## (001) aragonite-type LaBO3 surface, O-terminated, with La beneath, from the bulk band edges
HSE06 results
ionization potential (IP): 6.11 eV

## (11-20) wurtzite GaAs surface (space group P63mc), GaAs-terminated, with GaAs beneath, from the bulk band edges
HSE06 results
ionization potential (IP): 5.14 eV
measured: GaAs (F-43m): ionisation energy 5.56 eV

## (100) cubic ordered Ba0.25Sr0.75O surface (space group Pm-3m), Sr2O2-terminated, with BaSrO2 beneath, from the bulk band edges
r2SCAN results
ionization potential (IP): 3.55 eV

## monoclinic UO2(SeO3) (space group P21/m), (101) slab, terminated by 2 O, with 2 O and O beneath, from the bulk band edges
r²SCAN+rVV10 results
ionization potential (IP): 7.78 eV

## Sr3(BO3)P (space group P63/mmc), (0001) surface, ending in half a plane of P over Sr, from the bulk band edges
r2SCAN results
ionization potential (IP): 5.35 eV

## SrSi7N10 (space group Pc), (100) surface, ending in half a plane of Sr over N, from the bulk band edges
r2SCAN results
ionization potential (IP): 5.62 eV

## (100) monoclinic MgGa2S4 surface (space group C2/c), S-terminated, with a half-occupied layer of S, S, Ga, 2 Ga, a half-occupied layer of S and 2 S beneath, from the bulk band edges
HSE06 results
ionization potential (IP): 6.86 eV

## (100) monoclinic CoP2 surface (space group P21/c), P-terminated, with Co beneath, from the bulk band edges
r2SCAN results
ionization potential (IP): 5.61 eV

## LiMg2RuH7 (space group P63/mmc), (10-11) surface, ending in H (out of MgH2) over MgH (out of MgH2), Li (out of LiMgH3) and 2 H, from the bulk band edges
HSE06 results
ionization potential (IP): 6.01 eV

## (10-1) monoclinic Ag2ZnSiO4 surface (space group Pc), O-terminated, with 2 O beneath, from the bulk band edges
r2SCAN results
ionization potential (IP): 6.41 eV

## (110) orthorhombic ordered GeSe0.75S0.25 surface (space group Pmn21), GeS-terminated, with GeSe beneath, from the bulk band edges
r2SCAN results
ionization potential (IP): 4.77 eV

## (10-1) monoclinic Sr2ZnBiP surface (space group P21/m), Bi-terminated, with Sr beneath, from the bulk band edges
r²SCAN+rVV10 results
ionization potential (IP): 3.41 eV

## (110) β-NaFeO2-type CdGeN2 surface, CdN-terminated, with Cd beneath, from the bulk band edges
r2SCAN results
ionization potential (IP): 5.43 eV

## Sr2Ga2O5 (space group Pbca), (010) surface, ending in Sr over half a plane of Sr and O, from the bulk band edges
r2SCAN results
ionization potential (IP): 3.35 eV

## Ca3CoIrO6 (space group R-3c), (10-11) surface, ending in O over CaCo, from the bulk band edges
r2SCAN results
ionization potential (IP): 3.74 eV

## (100) monoclinic MnHP2O7 surface (space group P21/c), Mn-terminated, with a half-occupied layer of O, a half-occupied layer of O and PO beneath, from the bulk band edges
r²SCAN+U results
ionization potential (IP): 7.78 eV

## (001) monoclinic Y5Ir2O12 surface (space group C2/m), terminated by a half-occupied layer of Ir, with 2 O beneath, from the bulk band edges
r2SCAN results
ionization potential (IP): 5.84 eV

## (101) orthorhombic SrCaSn surface (space group Pnma), SrSn-terminated, with Sr beneath, from the bulk band edges
r2SCAN results
ionization potential (IP): 3.07 eV

## (001) double perovskite Sr2ScNbO6 surface (space group P21/c), Sr2O2-terminated, with 2 O beneath, from the bulk band edges
HSE06 results
ionization potential (IP): 5.00 eV

## (010) monoclinic Sn4(C2O4)(PO4)2 surface (space group P21/c), terminated by O (out of CO), with Sn, O (out of SnO), O, P, O, Sn (out of SnO), C (out of CO), 4 O, CO, Sn, SnO, O, O, P, P, O, O, SnO, Sn, CO and 4 O beneath, from the bulk band edges
r2SCAN results
ionization potential (IP): 6.17 eV

## (101) tetragonal Al2WO6 surface (space group P42/mnm), O-terminated, with Al, O, O and W beneath, from the bulk band edges
r2SCAN results
ionization potential (IP): 6.97 eV

## (010) orthorhombic ordered Sn0.5Ge0.5O2 surface (space group Cmmm), O-terminated, with SnGeO2 beneath, from the bulk band edges
r2SCAN results
ionization potential (IP): 8.05 eV

## (101) tetragonal MgGa2GeN4 surface (space group I-42m), terminated by a half-occupied layer of Mg, with N beneath, from the bulk band edges
HSE06 results
ionization potential (IP): 6.04 eV

## (11-22) hexagonal BaZn(BO3)F surface (space group P-6), O-terminated, with BaZnBF beneath, from the bulk band edges
HSE06 results
ionization potential (IP): 6.95 eV